| Crystal | Space group | System | Method | Remark | Result |
|---|---|---|---|---|---|
| Ge5C7 | Cm | under an applied pressure of 6 GPa | r2SCAN | - | electronic density of states near the Fermi level (within about 0.4 eV) 0.123 states/eV per atom |
| Ca2CoSi2O7 | P-421m | ferromagnetic configuration | PBE | - | magnetic moment 0.25 Bohr magnetons per atom |
| BaGa2As2 | P21/c | -1.2% biaxial strain in the (001) plane | GLLB-SC | - | calculated lowest direct band-gap energy E_dir 2.085 eV |
| WMoSTe3 | P3m1 | shear strain of +2.4% between the [11-20] and [0001] directions | PBE0 | - | calculated E_gap 1.47 eV |
| KEuPd5Cu5 | Cmm2 | - | PBEsol | - | length of lattice vector a 5.414 Å; unit cell dimension b 9.054 Å; unit-cell edge length c 8.093 Å; crystal density 8.714 g/cm3; avg. NN distance rNN 2.593 Å |
| P4S3Se3 | Cm | -2.4% (001) biaxial strain | RPBE+D3 | doubtful | electronic density of states near the Fermi level (within about 0.2 eV) 0.068 states/eV per atom |
| LaNi2Ge2 | I4/mmm | - | PBEsol | - | formation energy -0.72 eV/atom |
| HfSnO4 | P-4m2 | - | r2SCAN+SOC | - | wavenumber of the lowest-lying optical phonon at the Brillouin zone centre (negative if imaginary) -34.33 1/cm |